Simulation summary

Within optB88-vdW, In8SiGe3O4 (C2) (remark: doubtful: it includes the strain energy of another functional's geometry) is found to have an energy of mixing from In2GeO and In2SiO in the I-42d structure of 0.631 meV/atom.